Computed values

We ran SevenNet-0 (machine-learned potential) on trigonal HfSi4C5 [P3m1, No. 156] (remark: doubtful: the cell is unstable against strain in DFT) and found that its bulk modulus is 208 GPa.